| Formula | System | Method | Remark | Initial-state O 1s binding-energy shift (relative to its element's mean in the defect-free film) [eV] | Initial-state O 1s binding-energy shift (relative to the same atom without the defect) [eV] |
|---|---|---|---|---|---|
| amorphous InGaZnO4 of low density (5.24 g/cm³) | O atom (bonded to 2 Ga and 1 Zn; 3.42 Å from the defect) at an O vacancy (charge 0; the missing O was bonded to 2 Ga and 1 Zn; nearest metals Ga at 1.7 Å, Ga at 1.8 Å, Zn at 1.9 Å, Zn at 2.9 Å and Zn at 3.6 Å) | r2SCAN meta-GGA | not checked against measurements; a learned potential made the glass; with the core hole its sign may differ | 0.04 | 0.05 |